With HSE06 ΔSCF, we obtain for an O atom (bonded to 2 Al at 1.71 to 1.76 Å with an angle of 128°; 3.6 Å from the defect's centre; 3.6 Å into the amorphous Al2O3 from the interface) at an O vacancy (charge -2; 4.4 Å into the amorphous Al2O3 from the interface) in a stack of amorphous Al2O3 on amorphous SiO2 (remark: atoms' shifts narrowly missed their lab check; one small model of the interface; includes a wider rearrangement of the stack) a core-level O 1s binding-energy shift (relative to the mean line inside the amorphous Al2O3 without the defect) of -2.40 eV.
With PBEsol ΔSCF on HSE06 geometries, we obtain for an O atom (bonded to 1 Si at 1.63 Å and 2 Hf at 2.20 to 2.24 Å; 0.6 Å into the amorphous SiO2 from the SiO2/HfO2 interface nearest the channel's lower face) in a stack of Si(001) channel with Al-doped HfO2/SiO2 as gate dielectric (remark: atoms' shifts narrowly missed their lab check; one small model of the interface) a core-level O 1s binding-energy shift (relative to the mean line inside the amorphous SiO2 on the channel's upper face) of -0.31 eV, an initial-state part of the O 1s shift (relative to the mean line inside the amorphous SiO2 on the channel's upper face) of 0.43 eV and a final-state (screening) part of the O 1s shift (relative to the mean line inside the amorphous SiO2 on the channel's upper face) of -0.74 eV.
Calculations on an O atom (neighbours Zn at 1.83 Å (which has 4 O), Zn at 1.95 Å (4 O), In at 2.13 Å (5 O); 2.4 Å from the defect) at interstitial H (charge -1; as H on metal; nearest metals In at 1.8 Å, In at 1.9 Å, Zn at 2.8 Å, Zn at 3.0 Å and Zn at 3.3 Å) in a-InGaZnO4 (low density, 5.24 g/cc) with LAK ΔSCF on r2SCAN geometries (remark: not checked against measurements; a learned potential made the glass; usually not the lowest form at this charge; includes a lasting rearrangement of the glass; without the cell's charged background, about 0.2 eV higher per unit of positive charge) yield a core-level O 1s binding-energy shift (relative to its element's mean in the defect-free film) of -1.13 eV.
Calculations on an O atom (bonded to C, and to 2 Mo of the surface) of intact adsorbed hexafluoroacetylacetone (enol) on clean (110) surface of molybdenum (coverage 0.89 per nm²) with PBEsol ΔSCF on r2SCAN+rVV10 geometries (remark: not checked against measurements) yield a core-level O 1s binding-energy shift (relative to O bonded to C in gaseous Hhfac, after adding the adsorbate-free surface's work function) of -2.61 eV.